{"compound": "low-density non-crystalline InGaZnO4 (mass density 4.75 g/cm³)", "system": "In atom (bonded to 5 O; 3.96 Å from the defect) at an O vacancy (charge 0; the missing O was bonded to 2 In and 1 Zn; nearest metals Zn at 1.6 Å, In at 1.9 Å, In at 2.5 Å, Ga at 3.0 Å and Ga at 3.5 Å)", "method": "r2SCAN", "remark": "such values missed their lab check, which had only other elements; a learned potential made the glass", "¹¹⁵In NMR quadrupolar coupling parameter C_Q [MHz]": 132, "electric-field-gradient (EFG) asymmetry η": 0.61}